First-principles data

Crystal, System, Theory, Remark, Energy of the equally strained crystal that it was cut from relative to the bulk monoclinic (P21/c) phase without strain [meV per cation]
free-standing (101) slab of polar orthorhombic (Pca21) ZrO2 with 8 cation layers, "polar axis ∥ c, biaxial strain ε = -1.5%, uncapped", r2SCAN+rVV10, not checked against measurements, 53.3